MS-B86bl predicts that a substitutional P impurity at the B site in tetragonal Sc2TiRh5B2 (space group No. 127) (on 1 of 8 sublattice sites) has a density of states N(E) averaged over approximately E_F ± 0.4 eV of 0.290 states/eV per atom.

HISS gives tetragonal Fe4CoNi11 (space group No. 123) a density of states N(E) averaged over approximately E_F ± 0.4 eV of 0.201 states/eV per atom, a spin polarization near the Fermi level of -19.32 % and a max. atomic spin moment m_s of 3.599 μB.

r2SCAN+SOC gives Zn substituting for Au in NaAuGe (space group Imm2) (1 in 8) a density of states N(E) averaged over approximately E_F ± 0.4 eV of 0.249 states/eV per atom.

r2SCAN+SOC predicts that orthorhombic Ru2Cu7PtAl4 (space group No. 38) has a density of states N(E) averaged over approximately E_F ± 0.4 eV of 0.615 states/eV per atom.

DFT (LDA) gives the neutral Mg self-interstitial in trigonal MgZr6Bi2 (space group No. 157) (27-atom simulation cell) a density of states N(E) averaged over approximately E_F ± 0.4 eV of 0.832 states/eV per atom.

optB88-vdW gives a substitutional Bi impurity at the Te site in tetragonal AgCu2SbTe4 (space group No. 121) (on 1 of 20 sublattice sites) a density of states N(E) averaged over approximately E_F ± 0.4 eV of 0.383 states/eV per atom.

r2SCAN+D3(BJ) gives a substitutional In impurity at the Mo site in orthorhombic ZrMo2VS8 (space group No. 44) (on 1 of 4 sublattice sites) a density of states N(E) averaged over approximately E_F ± 0.4 eV of 0.433 states/eV per atom, a spin polarization near the Fermi level of 28.77 %, a total spin moment per cell of 2.039 μB and a max. atomic spin moment m_s of 1.073 μB.

hybrid DFT (HSE06) gives a neutral missing Y atom in monoclinic YAuBi2 (space group No. 12) (32-atom simulation cell) a density of states N(E) averaged over approximately E_F ± 0.4 eV of 0.396 states/eV per atom.